First-principles data

| compound | symmetry | method | remark | energy of mixing from InAlAs2 and InAlP2 in the Cm structure [meV/atom] |
|---|---|---|---|---|
| In3Al3AsP5 | Cm | r2SCAN+D3(BJ) | doubtful: it includes the strain energy of another functional's geometry | 3.158 |